Q: What does DD-r2SCANH with spin-orbit coupling give for SrPbI₄ (P2/c)?
A: The excess of the least direct gap over the band gap by DD-r2SCANH is 0.00 eV.